First-principles data

MoO3-II, zirconium dopant on a molybdenum site (Zr_Mo), 1 in every 8 substituted / HSE06 (remark: doubtful) / theoretical largest gap near EF: 1.544 eV [experiment: undoped MoO3 (α): band gap 3.0 eV (approximate, reported values vary from 2.7 to 3.2 eV)]
θ-Al2O3 (C2/m), hydrogen dopant on an oxygen site (H_O) (site 2 of 3), 1 in every 36 substituted / HSE06 (remark: doubtful: a missing or small moment may come from starting with too little spin, or none) / theoretical largest gap near EF: 5.741 eV / theoretical energy of the lowest unoccupied state relative to the highest occupied state: 0.000 eV [experiment: undoped Al2O3 (θ, C2/m): band gap 7.4 eV]
tetragonal perovskite PbTiO3 / HISS / theoretical largest gap near EF: 3.638 eV / theoretical energy of the lowest unoccupied state relative to the highest occupied state: 3.638 eV
Cs1 K1 Sn1 Zn1 (P21/m), barium dopant on a cesium site (Ba_Cs), 1 in every 8 substituted / rev-vdW-DF2 / theoretical largest gap near EF: 0.242 eV / theoretical energy of the lowest unoccupied state relative to the highest occupied state: 0.000 eV